Simulation summary

Task: estimate the DFT-PBEsol result for the band of the bend of CH bonded to two C and Co (mixed with the C-C stretch of CH bonded to two C and Co; the 3rd highest in wavenumber of 6 such; 2 modes per cell) at the reacting site after the step CoCp(CO)2 → Co(C5H5)(CO)* + CO* on bare Mo(110) (1.1 nm² cell) (remark: such values missed their lab check in r2SCAN+rVV10; the product may have lower forms).
Answer: harmonic wavenumber (intensity-weighted mean) 1023 cm-1

Task: estimate the RPBE at r2SCAN's lattice result for a C-on-O substitution paired with a Mg-on-Hf substitution in ferroelectric orthorhombic HfO2 (charge -1, at a 3-fold site of O, C1 symmetry, local vibrational mode: the only one, mainly a stretch of O-C) (remark: its lab check passed, but had no case like this).
Answer: harmonic wavenumber 946 cm-1

Task: estimate the r2SCAN+rVV10 result for the band of the umbrella of CH3 bonded to Si (one mode per cell) at the reacting site after the step SiH3CH3(g) → SiH2CH3* + H* (at the two atoms of one dimer (bare Si and bare Si)) on clean Si0.5Ge0.5(001) with the 2×1 reconstruction (2.5 nm² per periodic cell) (remark: the product may have lower forms).
Answer: harmonic wavenumber 1264 cm-1 and harmonic wavenumber with D in place of H 991 cm-1

Task: estimate the rev-vdW-DF2 result for the band of the O-H stretch of hydrogen-bonded OH bonded to Mo (one mode per cell) at the reacting site after the step O-MoOCl3* + H2O → O-MoOCl2(OH)* + HCl (earlier: MoOCl4 binds at O-H and loses Cl as HCl) on α-cristobalite SiO2(101) with 4.9 single silanols per nm² (1.6 nm² cell) (remark: such values missed their lab check in r2SCAN+rVV10; the product may have lower forms).
Answer: harmonic wavenumber 3002 cm-1

Q: What does RPBE at r2SCAN's lattice give for a B-on-Ga substitution paired with the N self-interstitial in wurtzite GaN [P63mc] (charge -1, Cs symmetry, local vibrational mode: the 2nd highest of 10, shared by the defect's N and B)?
A: The harmonic wavenumber is 887 cm-1.

Q: What does RPBE at r2SCAN's lattice give for a substitutional B atom paired with a substitutional Mg atom in diamond (C) (charge +1, C3v symmetry, local vibrational mode: the only one, 2-fold degenerate)?
A: The harmonic wavenumber is 1368 cm-1.

Task: estimate the rev-vdW-DF2 result for the band of the Ru-C stretch of CH bonded to two C and Ru (mixed with the antisymmetric Ru-C stretch of C bonded to two C and three Ru; one mode per cell) at the reacting site after the step RuCp2 → C10H9Ru* + H* (RuCp2 dissociates at a C-H bond of a ring) on Ru(0001)-(2×2)-O (hcp hollow, 1/4 ML) (1.0 nm² per periodic cell) (remark: such values missed their lab check in r2SCAN+rVV10; the product may have lower forms).
Answer: harmonic wavenumber 449 cm-1

Task: estimate the DFT-PBEsol result for the band of the bend of SiH bonded to two Si and Sn (the lower in wavenumber of 2 such; one mode per cell) at the reacting site after the step H* + H* → H2(g) (at neighbouring atoms of two dimers in one row (Si-H and Sn-H)) on Si(001)-(2×1):H surface (2.4 nm² per periodic cell) (remark: the product may have lower forms).
Answer: harmonic wavenumber 553 cm-1

Q: What does r2SCAN+rVV10 give for the band of the Si-N stretch of NH2 bonded to Si (mixed with the motion of the slab's own bonds; 4 modes per cell) at the reacting site before the step N-H* + HfCl4 → N-HfCl3* + HCl on amorphous Si3N4 surface terminated with 4.3 NH2 and 4.3 NH groups per nm² (1.2 nm² per periodic cell) (remark: such values missed their lab check in r2SCAN+rVV10; one small patch, and a learned potential made the glass)?
A: The harmonic wavenumber (intensity-weighted mean) is 791 cm-1 and the harmonic wavenumber with D in place of H is 727 cm-1.

Q: What does PBEsol at r2SCAN's lattice give for a Be-on-Ga substitution paired with an As vacancy defect in CuAu-I ordered In0.5Ga0.5As (In and Ga in alternate (001) planes (the real alloy is mostly random), charge 0, Cs symmetry, local vibrational mode: the 2nd highest of 3)?
A: The harmonic wavenumber (64-site cell, one k-point) is 522 cm-1.

Task: estimate the DFT-PBEsol result for the band of the S-H stretch of weakly hydrogen-bonded SH bonded to Si and Zn (one mode per cell) at the reacting site after the step S-H* + SiMe3(NMe2) → S-SiMe3* + HNMe2 on zincblende ZnS(110) surface with one H2S adsorbed per surface Zn atom and 1/3 of the molecules dissociated to SH + H (1.2 nm² per periodic cell) (remark: the product may have lower forms).
Answer: harmonic wavenumber 2395 cm-1

Q: What does rev-vdW-DF2 give for the band of the Si-N stretch of N bonded to two C and Si (mixed with the symmetric N-C stretch of CH3 bonded to N; one mode per cell) at the reacting site before the step O-H* + O-SiMe2(NMe2)* → (O)2SiMe2* + HNMe2 (earlier: SiMe2(NMe2)2 binds at O-H and loses NMe2 as HNMe2) on a-InGaZnO4 terminated by OH at an areal density of 6.9 nm⁻² (1.2 nm² per periodic cell) (remark: such values missed their lab check in r2SCAN+rVV10; one small patch, and a learned potential made the glass)?
A: The harmonic wavenumber is 587 cm-1.

Q: What does r2SCAN+rVV10 give for the band of the symmetric Ru-C stretch of CH bonded to two C and Ru (one mode per cell) at the reacting site after the step RuCp2 → C10H9Ru* + H* (RuCp2 dissociates at a C-H bond of a ring) on p(2×2)-O on Ir(111) at a quarter monolayer in fcc hollows (1.0 nm² per periodic cell) (remark: such values missed their lab check in r2SCAN+rVV10; the product may have lower forms)?
A: The harmonic wavenumber is 325 cm-1 and the harmonic wavenumber with D in place of H is 308 cm-1.

Task: estimate the RPBE at r2SCAN's lattice result for a N-on-As substitution paired with a Zn-on-Ga substitution in zinc-blende GaAs (charge -1, C3v symmetry, local vibrational mode: the highest of 2, 2-fold degenerate).
Answer: harmonic wavenumber (64-site cell, one k-point) 488 cm-1

Q: What does r2SCAN+rVV10 give for the band of the antisymmetric Al-O stretch of O bonded to three Al and Mo (mixed with the Al-F stretch of F bonded to Al and Mo; the lower in wavenumber of 2 such; one mode per cell) at the reacting site after the step MoF6 → MoF5* + F* on clean (0001) face of α-phase Al2O3 (1.4 nm² per periodic cell) (remark: such values missed their lab check in r2SCAN+rVV10; the product may have lower forms; less sure, as it couples to atoms that were held)?
A: The harmonic wavenumber is 736 cm-1.

Q: What does DFT (r2SCAN) give for H at an interstitial site in c-BAs (charge +1, Cs symmetry, local vibrational mode: the 3rd highest of 3, in a phonon gap) (remark: its lab check passed, but had no case like this; less sure, as it changed much with one k-point)?
A: The harmonic wavenumber is 370 cm-1, the harmonic wavenumber (D in place of the defect's H) is 340 cm-1 and the harmonic wavenumber (¹⁰B in place of ¹¹B at a B 1.26 Å from the defect's H) is 379 cm-1.